Computed values

Al$_3$InP$_4$ (space group P$\bar{4}$3m, #215), substitutional chromium on the aluminum site (CrAl), alloy with ordered site occupancies
functional: DD-RSH-CAM
r$_{min}$(Cr–P), charge state q = +1: 2.37 Å
off-center displacement of Cr (charge state +1): 0.02 Å
r$_{min}$(Cr–P), charge state q = 0: 2.41 Å
off-center displacement of Cr (charge state 0): 0.03 Å
r$_{min}$(Cr–P), charge state q = -1: 2.47 Å
off-center displacement of Cr (charge state -1): 0.01 Å